DFT results

* C8H8N2Br2 (C2/m): r2SCAN+rVV10 shifted to the HSE06 gap direct absorption onset at α = 1 μm⁻¹ 5.48 eV, computed energy difference ΔE (absorption onset minus band gap) 0.35 eV, direct absorption onset at α = 10 μm⁻¹ 6.02 eV, direct optical absorption coefficient α at λ = 589 nm 0.00 per μm, limiting efficiency of a 0.5-micrometre-thick solar cell based on the direct absorption spectrum 0.0 %
* C10H10AgF6N4PS (P2_12_12): r2SCAN+rVV10 mean Bader basin volume V_Bader of F 14.4 Å^3
* BaMnNpO5 (C2/c): r2SCAN+U net magnetization 0.8 μ_B/atom
* CsLiLa2S4 (Cmcm): r2SCAN+rVV10 shifted to the HSE06 gap refractive index na at 589 nm 2.34, index of refraction along b at a wavelength of 589 nm 2.29, refractive index for 589 nm light polarised parallel to the c-axis 2.33
* SrZn6Si2 (P4/mmm): r2SCAN abs. cross section per particle volume (small sphere in water, 400–700 nm) 9.1 μm²/μm³, abs. cross section per particle volume (small sphere in water, 700–1350 nm) 4.2 μm²/μm³
* Hf2Ti3In3 (Immm): r2SCAN hafnium electric field gradient (Vzz) -2.86 ×10²¹ V/m², asymmetry parameter of the electric field gradient at Hf 0.56, absolute value of the nuclear quadrupole coupling constant of hafnium 233 MHz, highest NQR transition frequency for Hf 48.3 MHz
* ScAgZn4 (F-43m): r2SCAN abs. cross section per particle volume (small sphere in water, 400–700 nm) 16 μm²/μm³, abs. cross section per particle volume (small sphere in water, 700–1350 nm) 4.1 μm²/μm³
* CrFePd14 (P4/mmm): r2SCAN minimum iron–palladium bond distance d_min 2.71 Å, distance between nearest palladium atoms 2.71 Å, minimum chromium–palladium bond distance d_min 2.72 Å
* Fr4AtBr3 (Cmmm): r2SCAN+rVV10 formation energy relative to the convex hull 67 meV atom⁻¹, ρ 5.23 g cm⁻³, E_form (SOC) -1.792 eV per atom
* RbFeF4 (Pbcm): r2SCAN+U shifted to the HSE06 gap refractive index na at 589 nm 1.57, index of refraction along b at a wavelength of 589 nm 1.52, refractive index for 589 nm light polarised parallel to the c-axis 1.53
* Sc4GaSiO (Cmcm): r2SCAN mean atoms-in-molecules (AIM) charge on Sc 1.50 e, mean atoms-in-molecules (AIM) charge on Ga -2.19 e, mean atoms-in-molecules (AIM) charge on Si -2.28 e, mean atoms-in-molecules (AIM) charge on O -1.51 e
* inverse perovskite Tm3InN: r2SCAN real part of the relative permittivity at 633 nm 8.8, imaginary dielectric function ε2(633 nm) 25